the gas-phase dissociative electron attachment e⁻ + MnEt(CO)5 → Mn(CO)5 + C2H5⁻ was studied in ωB97M-V//ωB97X-D3(BJ) (remark: not checked against measurements), where its thermochemical threshold at 0 K equals 2.07 eV.